Computed values

| compound | space group | system | functional | remark | result | expt. |
|---|---|---|---|---|---|---|
| tetragonal AgCaCuSi$_{2}$ | I$\bar{4}$m2 | pressure: 3 GPa | r2SCAN-L | - | average volume per atom 17.2 Å³/atom | - |
| tetragonal PbV$_{2}$ | I4/mmm | in the unit cell of Ta$_{2}$Pb | r2SCAN | without LO-TO splitting | highest Γ-point phonon frequency 185 cm^-1 | - |
| BaCuGe3 | I4mm | - | PBEsol | - | formation enthalpy -0.42 eV atom⁻¹ | - |
| monoclinic BrC$_{3}$N | P2$_{1}$/m | - | HSE06+D3 | - | average volume per atom 20.4 Å³/atom | - |
| MgHgZnSe3 | Cm | - | TASK | - | harmonic mean of the directional hole effective masses 0.420 m₀ | - |
| orthorhombic CaO$_{3}$Zn$_{2}$ | Immm | - | PBEsol+D3 | - | harmonic mean of the directional hole effective masses 1.112 m₀ | - |
| trigonal AlSnTe$_{3}$ | P$\bar{3}$1m | +2% biaxial strain parallel to (0001), zero out-of-plane strain | HSE06 | - | calculated min. direct gap 1.206 eV | - |
| monoclinic Mo$_{2}$SeTe$_{3}$ | Pm | - | rVV10 | - | min. optical phonon freq. at Γ (imag. as negative) 93.13 cm^-1 | - |
| 3R-NbSe$_{2}$ | - | - | r2SCAN+D3(BJ) | - | length of lattice vector a 3.458 Å; c-axis length 19.15 Å; theoretical density 6.301 g/cm3; average nearest-neighbor distance 2.597 Å | a = 3.45 Å (3R); NbSe2 (P63/mmc): density = 6.28 g/cm³ |
| hexagonal Al$_{3}$CoNiPtZr$_{3}$ | P$\bar{6}$ | - | PBEsol | - | C$_{33}$ 178.5 GPa; C$_{44}$ 100.2 GPa; Hill-averaged Poisson ratio 0.323; longitudinal wave velocity of the polycrystalline aggregate 5.617 km/s; isotropic aggregate V$_{S}$ 2.870 km/s; θ$_{D}$ from the mean sound velocity 379.4 K | - |
| hexagonal CsLa$_{2}$O$_{4}$Rb | P$\bar{6}$m2 | +1.5% equibiaxial strain in (0001) | r2SCAN | - | average volume per atom 20.9 Å³/atom | - |
| rhombohedral Al$_{4}$Pt$_{2}$Ru | R$\bar{3}$m | uniaxially strained by -2% along [0001] | HSE06 | - | mean density of states in a window of roughly ±0.2 eV centred on E$_{F}$ 0.215 states/eV per atom; E$_{strain}$ 5.125 meV atom⁻¹; uniaxial stress (+ tensile, − compressive) -5.515 GPa | - |